According to DFT (r2SCAN), a Ga atom (bonded to 5 O at 1.85 to 2.07 Å) in a-InGaO (In:Ga = 3:1) (non-defective cell, melt-quench realization 1) (remark: such values missed their lab check; a learned potential made the glass) has a gallium-71 quadrupolar coupling C_Q of -16.5 MHz and a η (EFG) of 0.85. At the r²SCAN+rVV10 level, S substituting for Al at the coincidence interface of Al-terminated θ-CuAl2(001) with two sheets of graphene (one solute atom per 1.08 nm², matched at 3:20 surface cells, rotated by 15°, graphene strained by 3.5% and -0.4%) (remark: the same calculation in r2SCAN missed its lab check; an idealized interface, with no sites tried inside the graphene) shows a Rice-Wang change in cleavage work per impurity atom (negative when embrittling), impurity left on the CuAl2 side of the cleaved interface of -0.54 eV and a shift in the work of separation per unit interface area due to segregation, for cleavage leaving the solute on CuAl2 of -0.08 J/m2. According to transition-state theory on HSE06-D3(BJ)//r²SCAN+rVV10, the reaction GeCl2(g) → GeCl2* (addition to dangling bonds; the Ge atom bridges the two sites) at two bonded surface atoms (bare Ge and bare Ge) on otherwise H-terminated Si(110) (lateral cell area of 1.25 nm²) (remark: r2SCAN+rVV10 missed its lab check on barriers; a barrierless path may exist) has a log10 of the rate in s⁻¹ per unoccupied site for gas-phase reactant at 1 Torr crossing the barrier at 1000 °C of 4.1, a log10 k (s⁻¹) for barrier crossing from the adsorbed state, 400 °C of 10.9, a log10 k (s⁻¹) for barrier crossing from the adsorbed state, 600 °C of 11.2, a log10 k (s⁻¹) for barrier crossing from the adsorbed state, 800 °C of 11.5 and a log10 k (s⁻¹) for barrier crossing from the adsorbed state, 1000 °C of 11.6. At the PBEsol on HSE06 geometries level, the model's only O atom bonded to two Ga and two Zn in the amorphous InGaZn4O7 in a stack of non-crystalline Al2O3 layer over a non-crystalline InGaZn4O7 underlayer (remark: atoms' shifts narrowly missed their lab check; one small model of the interface) shows an oxygen 1s core-level binding-energy shift (initial state) from the average over the amorphous InGaZn4O7 interior of 0.45 eV. At the transition-state theory with Eckart tunneling on PW6B95-D3(BJ)//ωB97X-D3(BJ) level, gas-phase silyl group transfer between TaCl5 and SiHCl3 producing Ta(SiCl3)Cl4 and HCl (remark: not checked against measurements) shows a log₁₀ of the rate coefficient in cm³ molecule⁻¹ s⁻¹ at 100 °C in the high-pressure limit of -34.3, a log₁₀ of the rate coefficient in cm³ molecule⁻¹ s⁻¹ at 200 °C in the high-pressure limit of -30.3, a log₁₀ of the rate coefficient in cm³ molecule⁻¹ s⁻¹ at 300 °C in the high-pressure limit of -27.6 and a log₁₀ of the rate coefficient in cm³ molecule⁻¹ s⁻¹ at 400 °C in the high-pressure limit of -25.7. At the r²SCAN-D4/SMD//B3LYP-D4 level, the aqueous oxidation of the Ge-Si bond of Ge(SiH3)(OH)2-SiH3 (a cluster model of SiGe) by ClO⁻ (3 further explicit waters, etchant at 1 mol/L, multistep oxidation) (remark: this method missed its lab check) shows a free energy of the pre-reaction complex with respect to the isolated reactants at 25 °C of 11.6 kJ/mol, a ΔG of TS1 for Si-O bond formation at 25 °C with respect to the separate reactants of 32.9 kJ/mol, a ΔG(INT) vs. separated reactants (bond intact, 25 °C) of 23.2 kJ/mol, a Gibbs energy of the second transition state relative to the separated reactants (Ge-O forms, Ge-Si breaks and O-Cl breaks, 25 °C) of 12.2 kJ/mol and a ΔGPC relative to isolated reactants (T = 25 °C) of -417.0 kJ/mol. According to DFT-PBEsol, a free-standing [100] NW (diameter 0.96 nm) of CoAl [Pm-3m] (18 atoms/cell, cell formula Al9Co9) has a density of states at the Fermi level of 0.595 states/(eV atom). At the ωB97X-D3(BJ) level, gaseous RhCp(NCMe)⁻ (doublet, anion of: (acetonitrile)(cyclopentadienyl)rhodium) shows a Hirshfeld charge of the rhodium atom of 0.12 e, a q_Hirshfeld(Cp) of -0.60 e, a Hirshfeld charge on the acetonitrile ligand of -0.52 e, a net Hirshfeld spin population at the Rh site of 1.31, a Hirshfeld spin population ρs(Cp) of 0.24 and a Hirshfeld spin population on the acetonitrile ligand of -0.55. At the LAK on r²SCAN geometries level, W-substituted SnO2 (P42/mnm, 3.12% of the Sn sublattice, dopant concentration 8.6×10²⁰ cm⁻³) (periodically repeated neutral dopants, lattice constants fixed at the undoped r2SCAN values, no SOC) (remark: the same calculation in HSE06 missed its lab check) shows an optical band gap widening of the undoped host with the same number of electrons in the rigid-band model of 1.238 eV, an electron optical mass (pristine host, rigid-band model, same carrier concentration) of 0.381 mₑ and a bare plasma frequency ωp of the pristine host under rigid-band n-type doping to the same carrier density of 1.77 eV. At the HSE06//r²SCAN+rVV10 level, Si3N4(10-10) (β phase, clean surface + 0.8 adsorbed HCl per nm²) (A = 1.32 nm² per surface cell) (remark: a rebuilt layer, which a real surface needn't reach) shows a ΔE_vac vs. the unmodified surface (referenced to the potential deep in the slab) of -0.15 eV. According to r²SCAN+rVV10, zinc and zirconium co-doped zinc blende GaN, 4.17 at.% Zn and 4.17 at.% Zr on the cation sublattice (fully relaxed Ga44Zn2Zr2N48 supercell, one special quasi-random structure) (remark: not checked against measurements) has a unit-cell parameter a of 4.515 angstrom. According to HSE06 on r²SCAN geometries, the recoil ejection of O(CH3) from the surface of α-cristobalite SiO2(101) with 4.9 OCH3 per nm² (kick along the outward normal to the group O(CH3) as a whole, which has 1 O-Si bond to the surface and whose O lies 1.83 Å below the highest atom, 1.63 nm² cell at 0 K) (remark: not checked against measurements) has an energy required to fully detach neutral O(CH3) without re-optimisation of either fragment of 5.34 eV.